Within LAK on r2SCAN geometries, an O atom (bonded to 1 In, 1 Ga and 1 Zn; 2.91 Å from the defect) at an O vacancy (charge +2; the missing O was bonded to 1 Ga and 2 Zn; nearest metals Zn at 2.3 Å, Zn at 2.4 Å, Ga at 2.5 Å, Zn at 2.9 Å and Ga at 3.0 Å) in a-InGaZnO (In:Ga:Zn = 1:3:6) (remark: such values missed their lab check; a learned potential made the glass) is found to have a ¹⁷O C_Q of 5.44 MHz.